Simulation summary

transition-state theory on rev-vdW-DF2//r2SCAN+rVV10 predicts that the reaction O-H* + HfCl4 → O-HfCl3* + HCl at a full inhibitor layer of 1,3-diisopropylimidazol-2-ylidene (bound by IiPr + H* → C9H17N2*; 0.7 per nm²) on amorphous SiO2 with 4.1 OH per nm² (1.45 nm² cell, gas at 10 Pa) (remark: not checked against measurements; one patch of a glass that a learned potential made; the slab has a lower form; with estimated vibrations) has a log10 of net reaction events per site per second at 150 °C, disregarding competing reactions of 0.4, a log10 of net reaction events per site per second at 250 °C, disregarding competing reactions of 2.8 and a log10 of net reaction events per site per second at 350 °C, disregarding competing reactions of 3.9.